Computed values

Compound	Space group	Case	Method	Remark	Result
Ge4 Sc1 Th1	Amm2	(001)-oriented surface	RPBE	on the Sc side of (001), next to Ge and Sc	DFT-RPBE N2 dissociation barrier starting from the gas-phase molecule 1.43 eV; ΔE‡(N2* dissociation, RPBE) 1.79 eV; transition-state energy ETS for dissociative adsorption of N2 with the RPBE functional 1.427 eV; final-state energy EFS for N2 dissociation (adjacent fragments, RPBE) -0.40 eV
cubic Ti2C	-	(100)-oriented surface	RPBE	on (100)	DFT-RPBE N2 dissociation barrier starting from the gas-phase molecule 0.00 eV